The reaction C2H6ClOSi* + H* → C2H7ClOSi at a full inhibitor layer of dichlorodimethylsilane (bound by SiMe2Cl2 + H* → SiC2H6Cl* + HCl; 3.3 per nm²) on amorphous HfO2 film surface with an areal OH density of 6.7/nm² (1.19 nm² supercell) was studied in HSE06-D3(BJ)//r²SCAN+rVV10 (remark: r2SCAN+rVV10 missed its lab check on layers' densities and losses; one patch of a glass that a learned potential made), where its reaction energy to the adsorbed products equals 0.61 eV, its reaction energy including product desorption equals 1.69 eV and its E_des of the gaseous product equals 1.08 eV.